Calculated properties

| formula | symmetry | system | functional | remark | result |
|---|---|---|---|---|---|
| rhombohedral zinc silicon nitride (ZnSiN$_2$) | No. 160 | - | PBE+D3 | - | volume 10.6 Å³/atom |
| WMoCo6 | P-6m2 | - | PBEsol | - | net moment 0.19 μB/atom |
| orthorhombic lead tin sulfide PbSnS$_2$ | No. 25 | - | MACE-MPA-0 (machine-learned potential) | without LO-TO splitting | top optical phonon 138 cm-1 |
| tetragonal niobium titanium nitride Nb$_4$TiN$_5$ | No. 139 | under biaxial strain of +1% in the (100) plane, other dimensions fixed | r2SCAN | - | energy relative to the unstrained cell 4.554 meV/atom; mean in-plane stress, positive in tension 6.741 GPa |